Relaxed structures from a DFT study of Hf on Al's site next to Hf on Al's site in Al2O3 (R-3c)

They can include metastable forms, forms that only their symmetry keeps from distorting, and reference structures, such as a clean host or a free molecule. Many lattices were held, and may come from another functional. Learned potentials proposed many of the starting structures, and made any amorphous part.

A supercell with the defect (74 Al, 2 Hf and 114 O atoms, charge -1, net moment 1 μB), relaxed in HSE06:
190
Lattice="4.7596 10.9917 -4.3321 7.1393 -9.6178 -4.3321 -11.8989 -1.374 -4.3321" pbc="T T T"
Al 0.009 -0.022 -11.129
Al 0.029 -2.788 -10.637
Al -2.362 1.366 -10.584
Al 2.39 1.377 -10.604
O -0.669 -1.3 -9.893
O -3.116 -5.391 -9.754
O -0.912 -4.161 -9.805
O -3.094 -2.881 -9.803
O 1.667 -2.869 -9.764
O 4.041 -1.265 -9.751
O -3.306 -0.015 -9.772
O 1.505 -0.017 -9.777
O -0.67 1.276 -9.819
O 1.666 2.86 -9.756
O -0.914 4.135 -9.785
O 6.205 0.007 -9.726
O 4.024 1.263 -9.743
O -3.102 2.839 -9.724
O -3.118 5.367 -9.741
Al -2.293 -1.417 -9.031
Al -4.764 -5.498 -8.903
Al -0.006 -5.492 -8.908
Al 2.411 -1.399 -8.91
Al 7.139 -1.374 -8.906
Al -4.79 2.737 -8.898
Al 4.747 2.748 -8.891
Al 0.022 2.766 -8.933
Al -2.398 6.857 -8.907
Al -2.38 -4.152 -8.452
Al 0.114 0.003 -8.52
Al -4.759 -8.244 -8.422
Al 2.386 -4.126 -8.421
Al -4.79 -0.047 -8.448
Al 4.765 0.003 -8.416
Al 9.522 -0.006 -8.436
Al -2.366 4.122 -8.424
Al 2.398 4.135 -8.422
Al -4.747 8.244 -8.437
O -1.499 -0.213 -7.897
O -1.554 -2.728 -7.721
O -3.937 -1.484 -7.706
O -1.312 2.857 -7.658
O -3.825 -9.625 -7.603
O -6.411 -8.357 -7.582
O -1.662 -8.353 -7.578
O -4.029 -6.766 -7.585
O 0.713 -6.749 -7.565
O -6.222 -5.501 -7.595
O -1.462 -5.509 -7.587
O -4.033 -4.255 -7.587
O 0.742 -4.25 -7.588
O 5.496 -4.226 -7.575
O -6.437 -2.648 -7.58
O 3.131 -2.64 -7.593
O 7.865 -2.638 -7.591
O 0.973 -1.389 -7.614
O 5.683 -1.378 -7.584
O 10.448 -1.394 -7.624
O -6.44 -0.125 -7.587
O 3.126 -0.113 -7.579
O 7.868 -0.113 -7.589
O -4.239 1.484 -7.61
O 0.765 1.48 -7.597
O 5.483 1.488 -7.584
O 10.248 1.484 -7.601
O 8.064 2.749 -7.573
O -6.271 2.784 -7.564
O 3.31 2.751 -7.581
O -4.024 3.998 -7.569
O 0.791 4.042 -7.568
O 5.48 4.021 -7.568
O -6.394 5.605 -7.602
O -1.652 5.615 -7.579
O 3.118 5.625 -7.587
O -3.836 6.865 -7.588
O -6.387 8.122 -7.633
O -1.666 8.131 -7.573
O -4.024 9.729 -7.587
O 3.291 -5.456 -7.524
O 0.914 6.857 -7.544
Al 0.037 -2.765 -6.772
Al 9.522 -2.751 -6.764
Al -7.131 -6.873 -6.735
Al -2.387 -6.868 -6.736
Al 2.351 -6.83 -6.692
Al -4.797 -2.786 -6.729
Al 4.766 -2.748 -6.736
Hf -2.394 1.257 -6.71
Al -7.144 1.376 -6.737
Al 2.392 1.372 -6.735
Al 7.135 1.378 -6.746
Al -4.744 5.489 -6.741
Al 0.001 5.493 -6.733
Al 4.758 5.504 -6.738
Al -2.39 9.615 -6.725
Al -4.761 -5.493 -6.264
Al -0.015 -5.489 -6.256
Al -7.152 -1.372 -6.262
Al 2.385 -1.376 -6.26
Al 7.137 -1.374 -6.266
Hf -2.365 -1.257 -6.287
Al -9.525 2.748 -6.26
Al 0.037 2.786 -6.267
Al 4.756 2.754 -6.258
Al -2.372 6.868 -6.261
Al 2.371 6.873 -6.262
Al 7.141 6.861 -6.258
Al 2.371 -9.596 -6.2
Al 4.757 -5.493 -6.233
Al -4.796 2.765 -6.225
O 6.379 0.11 -5.451
O 4.031 -9.728 -5.395
O 1.628 -8.122 -5.363
O 6.41 -8.131 -5.408
O -0.924 -6.865 -5.409
O 3.83 -6.85 -5.373
O -3.108 -5.615 -5.418
O 1.634 -5.605 -5.395
O 6.414 -5.606 -5.405
O -5.551 -4.042 -5.429
O -0.735 -3.998 -5.427
O 4.045 -4.008 -5.4
O -8.07 -2.751 -5.415
O 1.511 -2.784 -5.434
O 6.222 -2.745 -5.417
O -10.243 -1.488 -5.413
O -5.525 -1.481 -5.4
O -0.52 -1.483 -5.388
O 4.032 -1.491 -5.419
O -7.885 0.113 -5.418
O 1.68 0.125 -5.41
O -10.443 1.378 -5.413
O -5.732 1.389 -5.383
O 3.844 1.38 -5.414
O -7.89 2.64 -5.405
O 1.677 2.648 -5.417
O 6.394 2.633 -5.442
O -5.501 4.249 -5.409
O 4.026 4.241 -5.419
O -0.727 4.255 -5.41
O -3.298 5.509 -5.409
O 1.463 5.501 -5.401
O 6.213 5.494 -5.414
O -0.731 6.765 -5.412
O 4.032 6.762 -5.43
O 6.419 8.345 -5.428
O 1.652 8.356 -5.415
O 3.835 9.616 -5.424
O -3.447 -2.857 -5.339
O -0.823 1.484 -5.29
O -3.205 2.728 -5.276
O -3.261 0.213 -5.1
Al 4.757 -8.238 -4.561
Al -2.394 -4.122 -4.572
Al 2.393 -4.13 -4.569
Al -9.525 -0.003 -4.581
Al 4.747 -0.008 -4.576
Al 2.383 4.127 -4.572
Al 4.767 8.249 -4.599
Al -4.873 -0.003 -4.477
Al 0.03 0.047 -4.549
Al -2.38 4.152 -4.545
Al 2.372 -6.875 -4.065
Al -4.782 -2.766 -4.063
Al 4.756 -2.753 -4.092
Al 0.03 -2.737 -4.099
Al -7.171 1.399 -4.086
Al 2.393 1.382 -4.089
Al 0.004 5.498 -4.094
Al 4.746 5.504 -4.096
Al -2.467 1.417 -3.966
O 0.926 -4.12 -3.251
O -1.657 -2.839 -3.273
O 3.296 -0.005 -3.251
O 3.094 5.382 -3.264
O 3.107 -5.388 -3.235
O 3.113 -2.867 -3.245
O -4.09 -1.276 -3.178
O 0.745 -1.259 -3.223
O -6.264 0.017 -3.22
O -1.454 0.015 -3.225
O 0.76 1.265 -3.214
O -1.665 2.882 -3.194
O 3.108 2.864 -3.245
O 0.917 4.118 -3.247
O -4.09 1.3 -3.104
Al -2.398 -1.366 -2.413
Al 2.383 -1.38 -2.406
Al 0.002 2.748 -2.398
Al 0.004 -0.004 -1.919
